Calculated properties

[PET-OMat-S (machine-learned potential)] CoRu (P4/mmm): energy of mixing from Co and Ru in the Fm-3m structure = 111.6 meV/atom